Simulation summary

2H-aluminum nitride, mercury atom occupying an aluminum lattice site, spin magnetic moments of 2 and 1 μB in charge states +1 and 0, respectively; HISS (remark: such values missed their lab check); relaxation energy (charge +1, from the geometry of charge 0): 0.61 eV; Huang Rhys factor (charge +1, from the geometry of charge 0): 21; effective phonon energy (charge +1, along the +1/0 configuration coordinate): 22 meV; relaxation energy (charge 0, from the geometry of charge +1): 0.73 eV; Huang Rhys factor (charge 0, from the geometry of charge +1): 22; effective phonon energy (charge 0, along the +1/0 configuration coordinate): 26 meV